First-principles data

1. C54 TiSi2, Al substitutional on Si: RPBE (remark: not checked against measurements) minimum principal component of the elastic dipole tensor (positive = expansive) 2.0 eV, median of the three elastic dipole tensor eigenvalues (positive when the crystal tends to expand) 3.2 eV, largest eigenvalue of the defect force-dipole tensor (positive when the defect expands the lattice) 4.8 eV
2. α-Ti (space group P63/mmc), In on Ti's site next to a vacancy of Ti, in the lowest form on its migration path: PBEsol (remark: a rival form or path lies close; this method missed its lab check) minimum principal component of the elastic dipole tensor (positive = expansive) -3.3 eV, median of the three elastic dipole tensor eigenvalues (positive when the crystal tends to expand) -1.7 eV, largest eigenvalue of the defect force-dipole tensor (positive when the defect expands the lattice) -0.9 eV